DFT results

crystal & space group & theory & remark & result & experimental value \\
\hline
trigonal K$_{5}$Hf$_{3}$Ti$_{4}$Te$_{14}$ & P$\bar{3}$m1 & DFT-r2SCAN & the magnetic order is undecided & net magnetic moment μ 0.1 μ_B/atom & - \\
cubic NiS & Fm$\bar{3}$m & DFT-r2SCAN & - & maximum atomic magnetic moment μ$_{max}$ 1.23 μ_B; saturation magnetization 0.00 T; energy advantage of parallel spin alignment over the best alternative arrangement -268 meV per magnetic atom & NiS (P63/mmc): ordered moment = 1.5 μB (for Ni, just below the first-order magnetic transition) \\